Computed values

With r2SCAN, we obtain for a Ti substitutional on Sc (Ti_Sc) (site 1 of 3) in Sc₃InAlN₅ (space group Cm, no. 8) (1 out of 9) a cell parameter a of 9.896 Å, a unit cell dimension b of 4.467 Å, a cell length c of 6.995 Å, an average distance from the dopant site to its 6 nearest neighbors of 2.171 Å and a relative change in volume per atom of -1.194 %.